Calculations on NbPdS$_2$ (P$\bar{6}$m2) with hybrid DFT (HSE06) yield a calculated band gap of 0.00 eV.